Computed values

Task: estimate the r2SCAN ΔSCF on r2SCAN+rVV10 geometries result for a C atom (in C7H6O; bonded to H and 2 C; one of 5 alike) of reacted benzaldehyde (inserted into a surface Si-O bond) on non-crystalline SiO2 carrying 4.1 OH per nm² of surface (at a coverage of 0.69/nm²) (remark: its lab check passed, but had no case like this; one small patch, and a learned potential made the glass; the surface is metastable, as it has a lower form; other products may be lower).
Answer: binding energy Eb of the carbon 1s level with respect to the vacuum level of the surface without adsorbates (calibrated to one measured line) 290.16 eV